DFT results

With rev-vdW-DF2, we obtain for an ordered monolayer of the phosphonic acid C12H11O3P (R-PO(OH)2 → RPO3H* + ½ H2, R = biphenyl-4-yl) on pristine (100) facet of Cu (2-molecule cell, 5.26 molecules/nm²) (remark: this kind of calculation missed its lab check; such changes were mostly too negative; a proton has passed between the heads, so the equation gives their average form) a ΔWF upon coating of -1.66 eV.
With rev-vdW-DF2, we obtain for an ordered monolayer of the carboxylic acid C11H5F17O2 (R-COOH → RCOO* + H*, R = 1H,1H,2H,2H-perfluorodecyl, H* on a surface anion) on pristine (001) facet of monoclinic-phase HfO2 (2-molecule cell, 2.53 molecules/nm²) (remark: this kind of calculation missed its lab check; such changes were mostly too negative; includes a rearrangement of the surface) a coating-induced vacuum level shift without band bending of -0.97 eV.